First-principles data

BaCuAgO2 (space group C2/c) | WC (remark: doubtful: it includes the strain energy of another functional's geometry) | formation energy: -1.24 eV/atom
Cu-In-Sn compound Cu8In3Sn (space group Cm, #8), neutral interstitial nitrogen atom, 36-atom simulation cell | HISS | density of states within about 0.4 eV of the Fermi level: 0.191 states/eV per atom
Sc-Pd-Al compound Sc5Pd4Al (space group P4/mmm, #123) | DFT (PBEsol) | calculated band gap: 0.00 eV
Zr-Mn-In compound Zr3MnIn6 (space group Pm, #6) | PET-OMat-S (machine-learned potential) | formation energy: -0.17 eV/atom
MgPb2Sn2S5 (space group R3m), (11-20) surface, 4.0 Å film | DFT (r2SCAN) | electron affinity: 2.90 eV
Fe-Ni-Ga compound Fe2NiGa (space group P4/mmm, #123) | DFT (PBEsol) | lattice constant a: 3.481 Å | lattice constant c: 3.780 Å
Sc2Zr2Ag (space group I4/mmm) | DFT (r2SCAN) | density of states within about 0.2 eV of the Fermi level: 1.207 states/eV per atom
alpha-MoB2, substitutional selenium impurity at the boron site, x_Se = 12.5% | hybrid DFT (HSE06) | density of states within about 0.4 eV of the Fermi level: 0.208 states/eV per atom
ullmannite-type IrSbSe (space group P213, #198) | DFT (PBEsol) | formation energy: -0.49 eV/atom
LaAgSeTe (space group R-3m, #166), substitutional bismuth impurity at the selenium site, 1 out of 8 | Hartree-Fock (remark: doubtful) | calculated widest gap near the Fermi level: 5.883 eV
Hf2S3Se (space group P21/m, #11), freestanding sheet, thickness of 2 layers | DFT (LDA) | ionization potential: 6.16 eV
strontium zirconium aluminum oxide (Sr3ZrAl2O9) (space group P-3m1, #164) | DFT (PBEsol) | density of states within about 0.4 eV of the Fermi level: 0.565 states/eV per atom